DFT results

| formula | symmetry | case | method | result |
|---|---|---|---|---|
| Lu3Se2SF3 | R32 | - | DFT (PBEsol) | lowest optical phonon frequency at Γ (imaginary shown as negative) 84.12 1/cm; average high-frequency dielectric constant 6.593; n∞ (orientational average) 2.568; double refraction (ne − no) 0.017 |
| Y4Pt3Pd | P4/mmm | - | DFT (PBEsol) | lowest optical phonon frequency at Γ (imaginary shown as negative) 29.26 1/cm; phonon contribution to the basal-plane electrical resistivity at 300 K 12.57 uOhm cm; e-ph resistivity at 300 K (I ∥ c) 12.03 uOhm cm; λ 0.387; mean free path of electrons at 300 K 8.181 nm |
| Al2InSc2N5 | R-3m | - | r2SCAN meta-GGA | lowest optical phonon frequency at Γ (imaginary shown as negative) 103.7 1/cm; orientation-averaged phonon thermal conductivity at 300 K 10.14 W/m-K; phonon thermal conductivity perpendicular to the c-axis at 300 K 12.12 W/m-K; lattice thermal conductivity in the c direction at 300 K 6.172 W/m-K; average κL at 300 K (isotopically pure) 10.15 W/m-K |
| RuGe2Al6 | P-62m | - | PET-OMat-S (machine-learned potential) | lowest optical phonon frequency at Γ (imaginary shown as negative) 71.15 1/cm |
| NiRh5 | P4/mmm | +2% uniaxial strain along [001] | r2SCAN meta-GGA | lowest optical phonon frequency at Γ (imaginary shown as negative) 92.93 1/cm |
| A15 PtV3 | Pm-3n | +0.8% biaxial strain in the (001) plane | HSE06 hybrid DFT | lowest optical phonon frequency at Γ (imaginary shown as negative) 114.8 1/cm |
| Ga3AlAs2Sb2 | P3m1 | -3% biaxial strain in the (11-20) plane, other dimensions held | PET-MAD-S 1.6 (machine-learned potential) | lowest optical phonon frequency at Γ (imaginary shown as negative) 39.92 1/cm |
| CoNiCu2 | P4/mmm | - | MACE-MPA-0 (machine-learned potential) | lowest optical phonon frequency at Γ (imaginary shown as negative) 149.4 1/cm |
| Bi2SrS6 | P-31m | +2% uniaxial strain along [1-100] | SevenNet-l3i5 (machine-learned potential) | lowest optical phonon frequency at Γ (imaginary shown as negative) 49.64 1/cm |
| Zr3Ti3Ge2P | P-62m | - | r2SCAN meta-GGA | lowest optical phonon frequency at Γ (imaginary shown as negative) 146.2 1/cm |
| Ga3InP2Sb2 | Amm2 | - | r2SCAN meta-GGA | lowest optical phonon frequency at Γ (imaginary shown as negative) 48.98 1/cm |
| Ir2GeSb | Pmc21 | - | DFT (PBEsol) | lowest optical phonon frequency at Γ (imaginary shown as negative) 68.98 1/cm; λ 0.205; mean free path of electrons at 300 K 13.59 nm |